DFT results

- Ge(100)-(2×1), with one OH and one H on each dimer, and every OH on the same side of the row, C atom (in C2H6Al; bonded to 3 H and Al; one of 2 alike) of the adsorbed product of the step O-H* + AlMe3 → O-AlMe2* + CH4, coverage 0.78 per nm²: r2SCAN+rVV10 (remark: the product may have lower forms) shortest bond length C-H 1.09 Å, longest bond length C-H 1.10 Å, bond length C-Al 1.96 Å, height above the adsorbate-free surface's top heavy atom 2.6 Å
- a-In–Ga–Zn–O with cation ratio In:Ga:Zn = 2:1:1, In atom (bonded to 7 O; 3.19 Å from the defect) at interstitial H (charge -1; as H on metal; nearest metals In at 1.8 Å, In at 2.1 Å, In at 2.8 Å, Ga at 3.1 Å and In at 3.2 Å): r2SCAN meta-GGA (remark: such values missed their lab check, which had only other elements; a learned potential made the glass; usually not the lowest form at this charge) quadrupole coupling C_Q of ¹¹⁵In -257 MHz, field-gradient asymmetry η 0.78